Crystal	Space group	Method	Remark	Result
hexagonal WV4TaC6	P-6	PET-OMat-S (machine-learned potential)	-	Hill-averaged shear modulus GH 166.7 GPa; Hill-averaged Young's modulus 424.9 GPa; Γ-point frequency of the computational cell's topmost phonon branch 745.3 cm^-1; ΔE_mix vs. P-62c V2WC3 and P-62c TaV2C3 0.458 meV per atom; νH 0.275; longitudinal sound speed in the polycrystalline material 7.716 km s⁻¹
CdZnNb2O7	C2	PET-OMat-S (machine-learned potential)	-	Hill-averaged shear modulus GH 20.18 GPa; Hill-averaged Young's modulus 55.69 GPa; Γ-point frequency of the computational cell's topmost phonon branch 845.6 cm^-1; νH 0.380; longitudinal sound speed in the polycrystalline material 4.691 km s⁻¹; transverse wave speed cT in a polycrystalline solid 2.065 km s⁻¹
triclinic Ga5AlIn2O12	P1	MACE-MPA-0+D3(BJ) (machine-learned potential)	-	Hill-averaged shear modulus GH 61.66 GPa; Hill-averaged Young's modulus 161.7 GPa; Γ-point frequency of the computational cell's topmost phonon branch 699.8 cm^-1; ΔE_mix vs. Cm InGa3O6 and Cm InAl3O6 1.270 meV per atom; νH 0.311; longitudinal sound speed in the polycrystalline material 6.227 km s⁻¹
monoclinic BiSbGa2Te6	Pm	SevenNet-0+D3(BJ) (machine-learned potential)	-	Hill-averaged shear modulus GH 9.45 GPa; Hill-averaged Young's modulus 25.43 GPa; νH 0.346
tetragonal Al2NiCo	I4/mmm	PET-OMat-S (machine-learned potential)	-	Hill-averaged shear modulus GH 67.68 GPa; Hill-averaged Young's modulus 178.2 GPa; elastic stiffness c11 287.8 GPa; elastic stiffness c12 49.74 GPa; elastic stiffness c13 149.2 GPa; elastic stiffness c33 188.1 GPa
monoclinic AlGa2In3N6	Cm	PET-OMAD-S (machine-learned potential)	-	Hill-averaged shear modulus GH 75.57 GPa; Hill-averaged Young's modulus 195.2 GPa; Γ-point frequency of the computational cell's topmost phonon branch 687.6 cm^-1; ΔE_mix vs. P31m Ga5AlN6 and P31m In5AlN6 5.485 meV per atom; νH 0.292; empirical Vickers hardness estimate 11.41 GPa
orthorhombic SnV2NbO8	Immm	PET-OMat-S (machine-learned potential)	-	Hill-averaged shear modulus GH 89.14 GPa; Hill-averaged Young's modulus 229.4 GPa; Γ-point frequency of the computational cell's topmost phonon branch 704.2 cm^-1; νH 0.287; longitudinal sound speed in the polycrystalline material 7.492 km s⁻¹; transverse wave speed cT in a polycrystalline solid 4.096 km s⁻¹
monoclinic As2SeS2	Cm	PET-MAD-S 1.6+D3(BJ) (machine-learned potential)	-	Hill-averaged shear modulus GH 17.78 GPa; Hill-averaged Young's modulus 42.33 GPa; Γ-point frequency of the computational cell's topmost phonon branch 343.9 cm^-1; ΔE_mix vs. C2/m As2Se3 and C2/m As2S3 10.54 meV per atom; νH 0.191
hexagonal VGaC2	P6_3mc	PBEsol	-	Hill-averaged shear modulus GH 56.70 GPa; Hill-averaged Young's modulus 153.3 GPa; elastic stiffness c11 291.0 GPa; elastic stiffness c12 165.2 GPa; elastic stiffness c13 116.3 GPa
orthorhombic NbTaHfC3	Imm2	PET-MAD-S 1.6 (machine-learned potential)	-	Hill-averaged shear modulus GH 168.0 GPa; Hill-averaged Young's modulus 413.9 GPa; νH 0.232; longitudinal sound speed in the polycrystalline material 6.399 km s⁻¹; transverse wave speed cT in a polycrystalline solid 3.781 km s⁻¹; elastic Debye temperature θD 552.5 K
monoclinic Ni4VZr	C2/m	PET-OMat-S (machine-learned potential)	-	Hill-averaged shear modulus GH 54.53 GPa; Hill-averaged Young's modulus 147.2 GPa
tetragonal Ni3Pd2	I4/mmm	SevenNet-l3i5 (machine-learned potential)	doubtful: it relaxed to a cell whose proportions differ from the given one's by over 8%	Hill-averaged shear modulus GH 55.65 GPa; Hill-averaged Young's modulus 151.3 GPa; elastic stiffness c11 308.8 GPa; elastic stiffness c12 53.51 GPa; elastic stiffness c13 162.3 GPa; elastic stiffness c33 255.2 GPa
Si3Ge3N8	Cc	MACE-MPA-0+D3(BJ) (machine-learned potential)	-	Hill-averaged shear modulus GH 104.6 GPa; Hill-averaged Young's modulus 265.3 GPa
rhombohedral SbNbN2Cl2	R3m	PBE+D3(BJ)	-	Hill-averaged shear modulus GH 16.78 GPa; Hill-averaged Young's modulus 44.74 GPa; elastic stiffness c11 102.6 GPa; elastic stiffness c12 44.27 GPa; elastic stiffness c13 29.38 GPa; elastic stiffness c33 41.86 GPa
monoclinic Cu2NiCo5	P2/m	PET-OMat-S (machine-learned potential)	-	Hill-averaged shear modulus GH 80.75 GPa; Hill-averaged Young's modulus 211.2 GPa; Γ-point frequency of the computational cell's topmost phonon branch 279.5 cm^-1; ΔE_mix vs. R-3m Ni3Cu and R-3m Co3Cu 7.887 meV per atom
hexagonal NbTaC2	P-6m2	SevenNet-0 (machine-learned potential)	-	Hill-averaged shear modulus GH 109.0 GPa; Hill-averaged Young's modulus 287.2 GPa; elastic stiffness c11 392.9 GPa; elastic stiffness c12 145.8 GPa; elastic stiffness c13 185.8 GPa; elastic stiffness c33 610.5 GPa